amorphous In-Ga-O with In:Ga = 1:2, O atom (of a hydroxyl; neighbours Ga at 1.87 Å (which has 5 O), In at 2.18 Å (6 O); H at 0.984 Å; 0.98 Å from the defect) at interstitial H (charge +1; as a hydroxyl; nearest metals Ga at 2.5 Å, Ga at 2.6 Å, In at 2.7 Å, Ga at 2.7 Å and In at 2.9 Å) by r2SCAN with a full core hole (remark: such values missed their lab check; a learned potential made the glass; includes a lasting rearrangement of the glass) => E_onset(with defect) − E_onset(without defect) for the same atom's O K-edge absorption 1.17 eV, defect-induced shift of the same atom's O K-edge absorption centroid 1.25 eV